Calculated properties

compound & system & method & remark & smallest bonded B–Cl distance [Å] & longest B–Cl bond length [Å] & distance from adsorbate B to the bonded surface O atom [Å] & height relative to the topmost heavy atom of the surface before adsorption [Å] \\
\hline
dried amorphous SiO2, with strained, exposed Si and 1.4 free OH per nm² & B atom (bonded to 3 Cl, and to O of the surface) of intact adsorbed BCl3, coverage 0.69 per nm² & r²SCAN+rVV10 & one small patch, and a learned potential made the glass; the surface is metastable, as it has a lower form; at best metastable, as a reacted form is lower & 1.81 & 1.83 & 1.63 & 0.1 \\